First-principles data

When OH on Ir(111) with 1.9 hfac nm⁻² preadsorbed (1.61 nm² cell, hfac: hexafluoroacetylacetonate) is calculated with r2SCAN+rVV10//rev-vdW-DF2 (remark: the same calculation in rev-vdW-DF2 missed its lab check on clean surfaces; the layer rearranges into a higher form than its reference, and a lower one may exist), the formation energy (against H2O(g) and H2(g)) is -0.04 eV.
We ran PBEsol on rescaled RPBE geometries on vacancy-trapped phosphorus in hexagonal Co (P6_3/mmc) (ferromagnetic, P next to 12 Co, including the vacancy's formation, P taken from PH3 with release of H2) (remark: not checked against measurements) and found that its solution energy (without zero-point energy) is -1.15 eV and its solution energy (with zero-point energy from RPBE) is -1.35 eV.
We ran DFT (LDA) on a SnSSe (Se-Sn-S from the bottom) on GaSe bilayer in AbbA CaB stacking (sites lettered from the bottom, anions in capitals, strained to a common lattice) (remark: not checked against measurements) and found that its energy relative to AbbA BcA stacking is 6.22 meV per unit cell, its interlayer spacing between the facing atomic planes is 3.010 Å, its electrostatic potential step (vacuum above minus below) is -312.7 mV, its interlayer shear mode of rigid layers is 15.5 cm-1 and its interlayer breathing mode of rigid layers is 26.6 cm-1.
When Al(hfac)(CH3)2 adsorbed on Rh(100) (hfac: hexafluoroacetylacetonate) is calculated with detailed balance with unit sticking on optB88-vdW//rev-vdW-DF2 (remark: the same calculation in rev-vdW-DF2 missed its lab check on binding energies), the log10 of the desorption rate constant in s⁻¹ (200 °C) is -7.4, the log10 of the desorption rate constant in s⁻¹ (300 °C) is -2.4 and the log10 of the desorption rate constant in s⁻¹ (400 °C) is 1.1.
We ran rev-vdW-DF2//r2SCAN+rVV10 on the ligand transfer F* + Ga(NMe2)3 → NMe2* + GaF(NMe2)2, which hands NMe2 to a top Zr atom (originally bonded to 6 F) on (100) crystal plane of beta-phase ZrF4, as a surface (1.54 nm² cell) (remark: r2SCAN+rVV10 missed its lab check on barriers; a lower path may exist) and found that its activation barrier (from the adsorbed state) is 0.62 eV, its transition-state energy (relative to the separated reactants) is -0.90 eV and its reverse barrier (from the adsorbed products) is 0.09 eV.
When an O atom (bonded to C; 3.7 Å above the adsorbate-free surface's top heavy atom) of intact adsorbed Mo(CO)6 on bare monoclinic HfO2(001) (coverage 0.95 per nm²) is calculated with HSE06 ΔSCF on r2SCAN+rVV10 geometries (remark: its lab check passed, but had no case like this; the surface is metastable, as it has a lower form; a bond of the surface opens), the core-level O 1s binding energy (from the vacuum level of the adsorbate-free surface, calibrated to one measured line) is 538.96 eV and the core-level O 1s binding-energy shift (relative to the substrate's own line) is 2.92 eV.
We ran HSE06 on r2SCAN geometries on an O atom (bonded to 3 Ga; 2.74 Å from the defect) at an O vacancy holding one H (charge +1; as H on metal; the missing O was bonded to 3 Ga; nearest metals Ga at 1.8 Å, Ga at 1.9 Å, Ga at 2.8 Å, Ga at 3.5 Å and Ga at 3.7 Å) in amorphous Ga-Zn oxide (Ga:Zn = 2:1) (remark: such values missed their lab check; a learned potential made the glass; includes a lasting rearrangement of the glass) and found that its quadrupole coupling C_Q of ¹⁷O is 6.64 MHz.
When the recoil ejection of Ti from the surface of initially bare TiN(100) with 5.6 O_N substitutions per nm² (kick along the outward normal to the Ti atom, which has 3 Ti-N and 2 Ti-O bonds to the surface and lies 0.27 Å below the highest atom, 0.71 nm² cell at 0 K, one trajectory after a recoil of 7.839 eV) is calculated with r2SCAN molecular dynamics, the kinetic energy of the Ti along the normal (at 109.36 fs) is 0.82 eV, the kinetic energy of the Ti along the normal (at 137.43 fs) is 0.62 eV and the kinetic energy of the Ti along the normal (at 171.11 fs) is 0.50 eV.
We ran DFT-HSE06 on Ho-doped polar orthorhombic Hf0.5Zr0.5O2 (Pca2₁) with Ho on 12.5% of cation sites and charge-compensating vacancies on 3.12% of O sites (stress-free, one quasi-random Hf14Zr14Ho4O62 cell) (remark: not checked against measurements) and found that its lattice constant a is 5.266 Å, its lattice constant b is 5.085 Å and its lattice constant c is 5.133 Å.
When P_C at the perfect screw dislocation in cubic CSi (F-43m) (Burgers vector 1/2⟨110⟩, line along ⟨110⟩, core structure: glide set, reconstructed with a double period, one defect per 12.3 Å of line) is calculated with DFT-r2SCAN, the distance from P to its nearest atom (at the core, charge +1) is 1.84 Å, the Löwdin charge of P (at the core, charge +1) is 0.28 e, the distance of its best site from the core's centre (charge +1) is 0.5 Å and the excess Voronoi volume of its best site in the clean core (charge +1) is -5.6 %.
When a Zn atom (neighbours O at 1.87, 1.91 and 2.06 Å; nearest metal Ga at 2.66 Å; 1.68 Å from the defect) at an O vacancy with one H 3.4 Å away (charge 0; as H on metal; the missing O was bonded to 1 Ga and 3 Zn; the metals nearest to the vacant site are Zn at 1.7 Å, Ga at 1.8 Å, Zn at 2.0 Å, In at 3.2 Å and Ga at 3.5 Å) in amorphous In-Ga-Zn oxide (In:Ga:Zn = 3:2:1) is calculated with HSE06 on r2SCAN geometries (remark: not checked against measurements; a learned potential made the glass; the isotropic part lacks core polarization; this form is never the stable one in HSE06), the isotropic ⁶⁷Zn hyperfine coupling is 153 MHz, the principal ⁶⁷Zn hyperfine value (smallest in size) is 140 MHz, the principal ⁶⁷Zn hyperfine value (middle in size) is 145 MHz and the principal ⁶⁷Zn hyperfine value (largest in size) is 174 MHz.
We ran ωB97X-D3(BJ) on the MoF5···SiH2Cl2 precursor complex on the gas-phase silylation pathway to Mo(SiHCl2)F4 + HF (doublet) and found that its entropy at 298 K and 1 bar relative to the separated reactants is -166.4 J/(mol K), its Mo-Cl distance (additional bond between the two reactants) is 2.65 Å, its Mo-Cl Mayer bond order (additional bond between the two reactants) is 0.43, its total Hirshfeld charge on the first reactant's atoms is -0.17 e and its net spin population on the first reactant's atoms is 0.99.